PbAgTeF (space group P4/nmm) by PBEsol+SOC → electron band mass 0.29 m_0
CaGa2Se2Te2 (space group Cccm), +3.6% biaxial strain in the (001) plane, other dimensions held by r²SCAN → electron band mass 0.38 m_0